Crystal	Space group	Case	Functional	Remark	Result
zinc-blende ZnSe	-	Ge_Se center	HSE06	the host's gap may be too narrow	(0/-) defect level above the top of the valence band 1.43 eV; (0/-) defect level below the bottom of the conduction band 0.99 eV; (-/2-) defect level above the top of the valence band 2.03 eV; (-/2-) defect level below the bottom of the conduction band 0.39 eV
Al3YN4	Cm	Cu_Al center, an ordered alloy, on the 2a site with 4 N neighbours at a mean 1.96 Å	G₀W₀@r2SCAN + r2SCAN relaxation energies	less sure for a partly filled d or f shell; a charge may not be stable; an unsure finite-size correction; the carriers may be the host's own; the host's gap may be too narrow; not converged with the cell's size; not checked against measurements	(4+/3+) defect level above the top of the valence band 0.15 eV
m-hafnium oxide	-	Mo_i center, net spin 1 μB at charge +3 and 2 μB at charge +2, in a metastable form at charge +3	r²SCAN	this method missed its lab check	(3+/2+) defect level above the top of the valence band 1.87 eV; (3+/2+) defect level below the bottom of the conduction band 2.72 eV
hafnon (hafnium silicate)	-	Y_Hf center	DD-RSH-CAM	a lower state may be missing; a charge may not be stable; the carriers may be the host's own; this method missed its lab check	(+/0) defect level above the top of the valence band 1.34 eV; (+/0) defect level below the bottom of the conduction band 7.52 eV
wurtzite gallium nitride	P63mc	Ag_Ga center, net spin 2 μB at charge 0 and 1 μB at charge -1	HSE06	-	(0/-) defect level above the top of the valence band 1.23 eV; (0/-) defect level below the bottom of the conduction band 1.98 eV
Ti_Se point defect in suspended monolayer 1T-PtSe2	-	-	dielectric-dependent range-separated hybrid r2SCAN	the same atoms are lower as another defect; such values missed their lab check	(+/0) defect level above the top of the valence band 0.21 eV; (+/0) defect level below the bottom of the conduction band 2.26 eV; position of the +1/0 defect transition level relative to E_vac -6.23 eV; (0/-) defect level above the top of the valence band 1.75 eV; (0/-) defect level below the bottom of the conduction band 0.72 eV; position of the 0/-1 defect transition level relative to E_vac -4.69 eV
β-Ga2O3	C2/m	Cu on Ga's site, in its lowest form at each charge	DD-r2SCAN	not checked against measurements	(0/-) defect level above the top of the valence band 2.78 eV; pressure derivative of the (0/-1) level position above the valence-band maximum 26 meV/GPa; pressure coefficient of the (0/-1) transition level relative to the conduction band, as depth below the CBM 19 meV/GPa
c-boron nitride	-	Fe_B center	DD-RSH-CAM	less sure for a partly filled d or f shell; this method missed its lab check	(0/-) defect level above the top of the valence band 4.01 eV; (0/-) defect level below the bottom of the conduction band 2.53 eV
zinc-blende cadmium sulfide	F-43m	N_i center	r2SCAN with HSE06 band edges	a lower state may be missing	(+/0) defect level above the top of the valence band 1.45 eV; (+/0) defect level below the bottom of the conduction band 0.66 eV
ScAl7N8	Cm	Zn on Al's site, an ordered alloy, on the 2a site with 4 N neighbours at a mean 1.91 Å	DD-RSH-CAM	a lower state may be missing; the carriers may be the host's own; a charge may not be stable; this method missed its lab check	(+/0) defect level above the top of the valence band 0.22 eV; (+/0) defect level below the bottom of the conduction band 5.80 eV
alpha-silicon nitride	-	Cr_Si center, on the 6c site with 4 N neighbours at a mean 1.74 Å	r2SCAN with HSE06 band edges	less sure for a partly filled d or f shell; a charge may not be stable; the carriers may be the host's own; the host's gap may be too narrow; this method missed its lab check	(2+/+) defect level above the top of the valence band 0.09 eV; (2+/+) defect level below the bottom of the conduction band 6.04 eV
a vacancy of Se beside a vacancy of Se across the layer in free-standing monolayer SnSe (puckered)	-	-	HSE06	an unsure charge correction; such values missed their lab check	(2+/0) defect level above the top of the valence band 0.42 eV; (2+/0) defect level below the bottom of the conduction band 1.18 eV; position of the +2/0 defect transition level relative to E_vac -4.36 eV
missing W atom in an unsupported single layer of 2H-WSe2 under an in-plane biaxial tensile strain of 4%	-	-	HSE06	such values missed their lab check	(+/0) defect level above the top of the valence band 0.00 eV; (+/0) defect level below the bottom of the conduction band 1.49 eV; position of the +1/0 defect transition level relative to E_vac -5.60 eV; (0/-) defect level above the top of the valence band 0.98 eV; (0/-) defect level below the bottom of the conduction band 0.50 eV; position of the 0/-1 defect transition level relative to E_vac -4.61 eV
interstitially incorporated Cu in amorphous Al3O3N	-	mean over cells' lowest sites	DD-PBE0 on r2SCAN geometries	not checked against measurements; a learned potential made the glass; charge or spin leaves the guest in some cells	(2+/+) defect level above the top of the valence band 1.98 eV
HZO	P-1	Cu_Hf center, an ordered alloy	r2SCAN with HSE06 band edges	less sure for a partly filled d or f shell; the host's gap may be too narrow; this method missed its lab check	(+/-) defect level above the top of the valence band 1.14 eV; (+/-) defect level below the bottom of the conduction band 4.24 eV; (-/2-) defect level above the top of the valence band 1.91 eV; (-/2-) defect level below the bottom of the conduction band 3.47 eV; (2-/3-) defect level above the top of the valence band 3.99 eV; (2-/3-) defect level below the bottom of the conduction band 1.39 eV
an extra Mg atom in amorphous SiO2 of low density	-	mean over cells' lowest sites	DD-PBE0 on r2SCAN geometries	not checked against measurements; the glass is a bond-switching model	(2+/0) defect level above the top of the valence band 6.48 eV
tin vacancy in free-standing single-layer SnO	-	-	r2SCAN+rVV10+SOC	such values missed their lab check	(-/2-) defect level above the top of the valence band 1.74 eV; (-/2-) defect level below the bottom of the conduction band 1.66 eV; position of the -1/-2 defect transition level relative to E_vac -4.12 eV
cristobalite-like germanium diselenide	I-42d	Ti_Ge center	r2SCAN+rVV10 with HSE06 band edges	less sure for a partly filled d or f shell; a charge may not be stable; this method missed its lab check	(0/-) defect level above the top of the valence band 1.67 eV; (0/-) defect level below the bottom of the conduction band 0.71 eV; (-/2-) defect level above the top of the valence band 1.87 eV; (-/2-) defect level below the bottom of the conduction band 0.50 eV
cubic indium arsenide	F-43m	H_i center	HSE06 + a hydrogenic model with r2SCAN's band mass	spin-orbit coupling matters here, and is left out; this method missed its lab check	(+/0) defect level above the top of the valence band 0.43 eV; (+/0) defect level below the bottom of the conduction band 0.00 eV
4H-silicon carbide	-	Pt_i center	G₀W₀@r2SCAN + r2SCAN relaxation energies	a lower state may be missing; spin-orbit coupling matters here, and is left out; less sure for a partly filled d or f shell; the host's gap may be too narrow; not converged with the cell's size; not checked against measurements	(2+/+) defect level above the top of the valence band 0.86 eV; (+/0) defect level above the top of the valence band 1.15 eV
excess Mg atom dissolved in P-doped SiO2 glass with P:Si of 1:8	-	mean over cells' lowest sites	PBEsol on r2SCAN geometries	not checked against measurements; the glass is a bond-switching model	(2+/0) defect level above the top of the valence band 2.26 eV
α-aluminum fluoride	-	W_i center	DD-RSH-CAM	a lower state may be missing; spin-orbit coupling matters here, and is left out; less sure for a partly filled d or f shell; the host's gap may be too wide; this method missed its lab check	(4+/3+) defect level above the top of the valence band 4.85 eV; (4+/3+) defect level below the bottom of the conduction band 10.66 eV; (3+/2+) defect level above the top of the valence band 7.61 eV; (3+/2+) defect level below the bottom of the conduction band 7.90 eV
wurtzite cadmium selenide	-	Al_Cd center	HSE06 + a hydrogenic model with r2SCAN's band mass	spin-orbit coupling matters here, and is left out; this method missed its lab check	(+/0) defect level above the top of the valence band 1.57 eV; (+/0) defect level below the bottom of the conduction band 0.02 eV
an extra Ru atom in hydrogenated amorphous carbon (a-C:H) with 36% H	-	mean over cells' lowest sites	HSE06 on r2SCAN geometries	not checked against measurements; the glass is a bond-switching model; inside a band	(2+/+) defect level above the top of the valence band -0.84 eV
alpha-quartz silica	P3221	Bi_Si center, net spin 1 μB at charge 0 and 0 μB at charge -1	DD-r2SCAN	-	(0/-) defect level above the top of the valence band 4.86 eV; (0/-) defect level below the bottom of the conduction band 5.72 eV
O_Te point defect in suspended monolayer 2H-WTe2	-	-	HSE06	the defect holds the carrier little better than the perfect sheet does; such values missed their lab check	(0/-) defect level above the top of the valence band 1.64 eV; (0/-) defect level below the bottom of the conduction band -0.12 eV; position of the 0/-1 defect transition level relative to E_vac -3.35 eV
Cd_Ga in free-standing monolayer GaS	-	-	rev-vdW-DF2	such values missed their lab check	(+/0) defect level above the top of the valence band 0.12 eV; (+/0) defect level below the bottom of the conduction band 2.30 eV; position of the +1/0 defect transition level relative to E_vac -6.32 eV; (0/-) defect level above the top of the valence band 0.82 eV; (0/-) defect level below the bottom of the conduction band 1.61 eV; position of the 0/-1 defect transition level relative to E_vac -5.63 eV
YAG (YAG)	Ia-3d	As_i center	DD-RSH-CAM	a lower state may be missing; the host's gap may be too wide; this method missed its lab check	(3+/+) defect level above the top of the valence band 4.73 eV; (3+/+) defect level below the bottom of the conduction band 3.36 eV; (+/-) defect level above the top of the valence band 5.66 eV; (+/-) defect level below the bottom of the conduction band 2.43 eV
intralayer interstitial W_i in free-standing Janus 2H WSSe monolayer	-	-	dielectric-dependent range-separated hybrid r2SCAN	the same atoms are lower as another defect; a charge between them is left out, and may be lower; such values missed their lab check	(0/2-) defect level above the top of the valence band 2.58 eV; (0/2-) defect level below the bottom of the conduction band 0.18 eV; position of the 0/-2 defect transition level relative to E_vac -3.53 eV
diamond cubic silicon	Fd-3m	V_Si–Se_Si, net spin 2 μB at charge 0 and 1 μB at charge -1	HISS	the spin is unsure; this method missed its lab check	(0/-) defect level above the top of the valence band 1.37 eV; (0/-) defect level below the bottom of the conduction band 0.05 eV
an extra Mn atom in amorphous SiO2	-	mean over cells' lowest sites	HSE06 on r2SCAN geometries	not checked against measurements; a learned potential made the glass; inside a band	(3+/2+) defect level above the top of the valence band -0.91 eV
GaAl7N8	Cm	Pt on Al's site, an ordered alloy, on the 2a site with 4 N neighbours at a mean 1.90 Å	r2SCAN with HSE06 band edges	spin-orbit coupling matters here, and is left out; less sure for a partly filled d or f shell; the host's gap may be too narrow	(2+/+) defect level above the top of the valence band 0.71 eV; (2+/+) defect level below the bottom of the conduction band 4.52 eV; (+/0) defect level above the top of the valence band 1.66 eV; (+/0) defect level below the bottom of the conduction band 3.57 eV; (0/-) defect level above the top of the valence band 2.92 eV; (0/-) defect level below the bottom of the conduction band 2.31 eV